According to DFT-r2SCAN, YNi2Ga3 [P6/mmm] has a magnetization M of 0.00 μ_B/atom.
According to DFT-r2SCAN, Sr-åkermanite (distrontium magnesium disilicate) [P-42₁m] has a modulus of elasticity in shear of 48 GPa and a Young's modulus E of 123 GPa.
According to DFT-r2SCAN, rock-salt burnt lime has a magnetization M of 0.00 μ_B/atom.
According to DFT-r2SCAN, S₂Sc₃ [R-3m] has a B_0 of 85 GPa.
According to derived from r2SCAN and from the RPA on formation and cohesion (on r2SCAN's orbitals), wurtzite aluminium nitride [P6₃mc] has a formation energy difference (RPA − DFT) of 0.02 eV per atom.
At the r2SCAN+U level, beta-copper tetraborate (element: Cu) shows a V_zz(Cu) of -18.22 10²¹ V/m², a copper quadrupole asymmetry parameter of 0.03, a ⁶³Cu nuclear quadrupole coupling constant (NQCC) of 96.91 MHz and a ⁶³Cu NQR frequency of 48.46 MHz.
According to DFT-r2SCAN, As₄Sc₈Se₃(001) surface [C2/m] has an E_surf of 0.65 J m-2.
At the r2SCAN+rVV10 level, Ge₇SnTe₈ [Fm-3m] shows a modulus of elasticity in shear of 45 GPa and a Young's modulus E of 106 GPa.